DFT results

When Y6AsN2S2(110) surface in #12 (5.3 Å thin film) is calculated with r²SCAN+D3(BJ), the work function is 3.0 eV.
When substitutional Ti on the vanadium site (13-fold site) in a sheet of V3S2 (Ti doping level: 16.7%) is calculated with r²SCAN (remark: doubtful), the work function is 4.3 eV.
We ran HSE06 on SrPdAl3(100) surface in #107 (6.5 Å thin film) (remark: doubtful) and found that its work function is 3.4 eV.
We ran vdW-DF-cx on the (11-20) surface of CoPt2Ni in R-3m (8.0 Å film) and found that its work function is 4.8 eV.
When ScHfIrCu(110) surface in #216 (6.8 Å thin film) is calculated with vdW-DF-cx, the work function is 3.4 eV.
We ran MVS on TiB(110) surface in #62 (6.8 Å thin film) and found that its work function is 3.9 eV.
We ran HSE06 on the (010) surface of BaAg5Zn2 in Immm (3.8 Å film) and found that its work function is 3.8 eV.
We ran HSE06 on CaLaAuZn(110) surface in #216 (5.2 Å thin film) and found that its work function is 2.9 eV.